hexagonal strontium zinc copper arsenide (Sr2ZnCuAs2) (space group P-6m2, No. 187) was studied in DFT-PBEsol, where its density of states within about 0.2 eV of the Fermi level equals 0.485 states/eV per atom, its shear modulus (Hill average) equals 34.55 GPa, its Young's modulus (Hill average) equals 86.16 GPa, its elastic constant C11 equals 120.4 GPa, its elastic constant C12 equals 44.16 GPa and its elastic constant C13 equals 30.51 GPa.
Within MN12-L, rhombohedral Zr-Ir-Co compound Zr2IrCo3 (space group R-3m, No. 166) is found to have a density of states within about 0.2 eV of the Fermi level of 1.081 states/eV per atom.